Simulation summary

We ran MACE-MPA-0 (machine-learned potential) on hcp nickel [P63/mmc] and found that its bulk elastic modulus is 204 GPa. Experimentally, Ni (phase not stated) has a bulk modulus of 186 GPa (measurement temperature between 1 and 300 K). When AgScBr4 [P2/m] is calculated with LDA, the orientationally averaged effective hole mass (harmonic average) is 0.836 m_e, the Voigt–Reuss–Hill shear modulus is 8.82 GPa, the E_Hill is 23.22 GPa and the VRH Poisson's ratio is 0.316. When CoMnS2 [R-3m] (-2% [0001] uniaxial strain) is calculated with PBEsol, the density of states within about 0.2 eV of the Fermi energy is 0.720 states/eV per atom, the average electron speed at the Fermi level is 3.254 10⁵ m/s, the spin polarisation near the Fermi level is -42.87 %, the largest single-site spin moment (m_max) is 3.733 Bohr magnetons, the strain energy Es is 1.866 meV/atom and the uniaxial tensile stress (negative in compression) is -2.077 GPa. When AlGaP2 [Cm] is calculated with PBEsol, the E_f is -0.48 eV/atom.